Calculated properties

Calculations on MgMoO4 in P-1, triclinic with r2SCAN+rVV10 yield a net spin moment of 0.00 μB/atom. With HSE06, we obtain for K3DyMgHfO6 in P6_322, hexagonal (remark: 4f moments left out) a net spin moment of 0.00 μB/atom. With r2SCAN, we obtain for ReAlGe in Cmcm, orthorhombic a net spin moment of 0.00 μB/atom. Calculations on ScNiAs in P-62m with r2SCAN yield a net spin moment of 0.00 μB/atom. Calculations on GaTa52Se27 in I4, tetragonal with r2SCAN+D4 yield a net spin moment of 0.00 μB/atom. Calculations on MgCdGe2As4 in I-4, tetragonal with r2SCAN+rVV10 yield a net spin moment of 0.00 μB/atom. Calculations on Rb2S in P63/mmc with HSE06+D3 yield a net spin moment of 0.00 μB/atom. Calculations on HgTi4Se8I in R3m, rhombohedral with r2SCAN+rVV10 (remark: the magnetic order is undecided) yield a net spin moment of 0.07 μB/atom.